Crystal & Symmetry & Functional & Result \\
\hline
Ba2CeBe2P4 & C2/m & r²SCAN & average net Bader charge per Ba atom 1.34 e; average net Bader charge per Ce atom 1.70 e; average net Bader charge per Be atom 1.57 e; average net Bader charge per P atom -1.88 e \\
Na$_{4}$NiTeO$_{6}$ & P$\bar{1}$ & r2SCAN+U & average net Bader charge per Na atom 0.87 e; average net Bader charge per Ni atom 1.29 e; average net Bader charge per Te atom 3.32 e; average net Bader charge per O atom -1.35 e \\
Y$_{4}$CoIr & C2/c & r²SCAN & average net Bader charge per Y atom 1.31 e; average net Bader charge per Co atom -2.19 e; average net Bader charge per Ir atom -3.04 e \\
YScRuRh & P4mm & r²SCAN & average net Bader charge per Y atom 1.52 e; average net Bader charge per Sc atom 1.54 e; average net Bader charge per Ru atom -1.57 e; average net Bader charge per Rh atom -1.49 e \\
Tl$_{2}$AgU$_{2}$S$_{6}$ & C2/m & r2SCAN+rVV10 & average net Bader charge per Tl atom 0.64 e; average net Bader charge per Ag atom 0.50 e; average net Bader charge per U atom 2.14 e; average net Bader charge per S atom -1.01 e \\
Rb$_{2}$ZnPd$_{3}$F$_{12}$ & C2/m & r²SCAN & average net Bader charge per Rb atom 0.94 e; average net Bader charge per Zn atom 1.55 e; average net Bader charge per Pd atom 1.52 e; average net Bader charge per F atom -0.67 e \\
BaZn$_{13}$ & Fm$\bar{3}$c & r²SCAN & average net Bader charge per Ba atom 1.21 e; average net Bader charge per Zn atom -0.09 e \\
Ti6Fe5Ni & Cmmm & r²SCAN & average net Bader charge per Ti atom 1.26 e; average net Bader charge per Fe atom -1.25 e; average net Bader charge per Ni atom -1.32 e \\
BaCaAg$_{2}$Au$_{2}$ & P$\bar{3}$m1 & r²SCAN & average net Bader charge per Ba atom 1.34 e; average net Bader charge per Ca atom 1.42 e; average net Bader charge per Ag atom -0.39 e; average net Bader charge per Au atom -0.99 e \\
La$_{6}$Pd$_{2}$PtN & P2$_{1}$/c & r²SCAN & average net Bader charge per La atom 1.21 e; average net Bader charge per Pd atom -1.81 e; average net Bader charge per Pt atom -1.80 e; average net Bader charge per N atom -1.84 e \\
FeTa$_{2}$Se$_{5}$ & Cmcm & r2SCAN+rVV10 & average net Bader charge per Fe atom 0.43 e; average net Bader charge per Ta atom 1.72 e; average net Bader charge per Se atom -0.78 e \\
Ba$_{2}$AgZn$_{6}$Ga & C2/m & r²SCAN & average net Bader charge per Ba atom 1.22 e; average net Bader charge per Ag atom -0.56 e; average net Bader charge per Zn atom -0.24 e; average net Bader charge per Ga atom -0.45 e \\
Co5Zn & C2/m & r²SCAN & average net Bader charge per Co atom -0.02 e; average net Bader charge per Zn atom 0.09 e \\
Cs2PSe5 & P-1 & r2SCAN+rVV10 & average net Bader charge per Cs atom 0.81 e; average net Bader charge per P atom 0.52 e; average net Bader charge per Se atom -0.43 e \\
Pb2MnAlS5 & Cmc2_1, no. 36 & r²SCAN & average net Bader charge per Pb atom 1.11 e; average net Bader charge per Mn atom 1.32 e; average net Bader charge per Al atom 2.34 e; average net Bader charge per S atom -1.18 e \\
Pd$_{5}$CuAg$_{2}$ & I4/mmm & r²SCAN & average net Bader charge per Pd atom -0.11 e; average net Bader charge per Cu atom 0.28 e; average net Bader charge per Ag atom 0.14 e \\
Cs$_{3}$Ca$_{2}$InCl$_{9}$ & P$\bar{3}$m1 & r2SCAN+rVV10 & average net Bader charge per Cs atom 0.89 e; average net Bader charge per Ca atom 1.58 e; average net Bader charge per In atom 1.31 e; average net Bader charge per Cl atom -0.79 e \\
MnPd$_{3}$Au$_{12}$ & P4/mmm & r²SCAN & average net Bader charge per Mn atom 1.11 e; average net Bader charge per Pd atom 0.07 e; average net Bader charge per Au atom -0.11 e \\
CsTl2Br2Cl & I4/mmm & r2SCAN+rVV10 & average net Bader charge per Cs atom 0.84 e; average net Bader charge per Tl atom 0.68 e; average net Bader charge per Br atom -0.70 e; average net Bader charge per Cl atom -0.81 e \\
Pd$_{5}$AgS & P4/mmm & r²SCAN & average net Bader charge per Pd atom 0.04 e; average net Bader charge per Ag atom 0.14 e; average net Bader charge per S atom -0.32 e \\
Ra$_{3}$Nb$_{2}$O$_{2}$(PO$_{4}$)$_{4}$ & P$\bar{1}$ & r²SCAN & average net Bader charge per Ra atom 1.75 e; average net Bader charge per Nb atom 2.90 e; average net Bader charge per P atom 3.88 e; average net Bader charge per O atom -1.48 e \\
Ni$_{3}$OF$_{5}$ & P2$_{1}$ & r2SCAN+U & average net Bader charge per Ni atom 1.52 e; average net Bader charge per O atom -0.78 e; average net Bader charge per F atom -0.75 e \\
LaCoGe & Pnma & r²SCAN & average net Bader charge per La atom 1.26 e; average net Bader charge per Co atom -0.35 e; average net Bader charge per Ge atom -0.90 e \\
SrCa2YbSb2O & I4mm & r2SCAN+rVV10 & average net Bader charge per Sr atom 1.40 e; average net Bader charge per Ca atom 1.39 e; average net Bader charge per Yb atom 1.42 e; average net Bader charge per Sb atom -2.03 e; average net Bader charge per O atom -1.53 e \\